Computed values

capture of a free electron by vapor-phase Mn(NH2)(CO)3 with dissociation to Mn(CO)3⁻ + NH2 / r²SCAN-D4//ωB97X-D3(BJ) (remark: not checked against measurements; the double hybrid and the other functionals disagree; a ground state's spin is unsure) / minimum energy thermochemically required for the reaction at 0 K 1.76 eV
hydroxylated monoclinic HfO2(-111) surface (2.3 terminal OH/nm², 2.3 bridging OH/nm²), surface O atom (bonded to H and Hf, and to Ta of the adsorbate; donating an H bond to O; 0.6 Å above the adsorbate-free surface's top heavy atom) beside reacted Ta(NtBu)(NEt2)3 (turned into C16H40N4Ta (with H from the slab, on O)), coverage 0.57 × 10¹⁴ cm⁻² / PBEsol ΔSCF on r²SCAN+rVV10 geometries (remark: its lab check passed, but had no case like this; other products may be lower) / O 1s BE (vs. E_vac of the adsorbate-free surface, one-point calibration to experiment) 535.97 eV / ΔBE(O 1s) vs. the substrate peak 0.63 eV
diamond-cubic Ge, carbon–nitrogen defect pair (C(Ge)–N(Ge)), in the -3 charge state, C1 point group, lattice fixed at experiment / RPBE / bond length r(C–N) at the defect centre (64-site cell, one-point Brillouin-zone sampling) 1.246 Å
clean GaAs(110) surface, N atom (in C6H18N3Ti; bonded to 2 C and Ti, and to Ga of the surface) of the adsorbed product of the step Ti(NMe2)4 → Ti(NMe2)3* + NMe2*, coverage 0.74 × 10¹⁴ cm⁻² / r²SCAN ΔSCF on r²SCAN+rVV10 geometries (remark: its lab check passed, but had no case like this; the product may have lower forms) / N 1s BE (vs. E_vac of the adsorbate-free surface, one-point calibration to experiment) 403.78 eV
SiO2 on Si0.75Ge0.25(001) strained to Si, Ge atom (bonded to 3 Si at 2.42 to 2.71 Å and 1 Ge at 2.44 Å; 3.5 Å from the defect's centre; 6.5 Å into the Si0.75Ge0.25 from the other interface) at a Si vacancy (charge -2; 8.9 Å into the Si0.75Ge0.25 from the interface) in a stack / PBEsol ΔSCF on HSE06 geometries (remark: atoms' shifts narrowly missed their lab check; one small model of the interface; the alloy is an ordered stand-in) / Ge 2p binding energy shift referenced to the average in the interior of defect-free Si0.75Ge0.25 -0.83 eV / initial-state (IS) core-level shift ΔEIS of Ge 2p, with the mean binding energy inside the defect-free Si0.75Ge0.25 taken as zero -0.75 eV / screening part of ΔBE(Ge 2p) vs. avg. BE inside defect-free Si0.75Ge0.25 -0.08 eV
diamond cubic Si, selenium–chlorine defect pair (Se(Si)–Cl(i)), charge 0, spin 1/2, about Cs symmetry, nucleus: Si with 3 Si at 2.33 to 2.36 Å and 1 Se at 2.46 Å, with the most spin, mean of 2 alike / r²SCAN on HSE06 geometries (remark: probably depends on the cell's size; sensitive to the k-mesh; the isotropic part lacks core polarization) / isotropic part of the ²⁹Si hyperfine tensor -12.1 MHz / anisotropic part b of the silicon-29 hyperfine interaction (where A∥ = a + 2b) -6.64 MHz
ferroelectric Pca2_1 ZrO2(001) film sandwiched between W(110) electrodes under short-circuit conditions, 8 cation planes thick, bcc W strained to fit the film, abrupt single-domain model, polarization counted from cubic fluorite, with 1/2 O removed for each outermost cation at its top interface, polarized toward the top interface, planes counted from the interface that the polarization points away from / r²SCAN+rVV10 (remark: not checked against measurements) / avg. cation Bader charge, cation plane no. 1 2.45 e / avg. cation Bader charge, cation plane no. 2 2.68 e / avg. cation Bader charge, cation plane no. 3 2.68 e / avg. cation Bader charge, cation plane no. 4 2.68 e / avg. cation Bader charge, cation plane no. 5 2.68 e / avg. cation Bader charge, cation plane no. 6 2.68 e
TiN/Al0.67Sc0.33N/TiN stack in short circuit ((0001)-oriented wurtzite film, Ti-terminated (111) electrodes), 8 cation planes thick, zigzag ordering of the rarer cation, rock-salt TiN electrode strained to the film, abrupt single-domain, Pt substituted for all metal of the first electrode plane at the top interface, P oriented away from the top interface / RPBE on r²SCAN+rVV10 geometries (remark: not checked against measurements; the electrode is strained by up to 5.6%; an electrode reconstructed) / change in the top-interface n-type Schottky barrier height relative to the unmodified interface 0.86 eV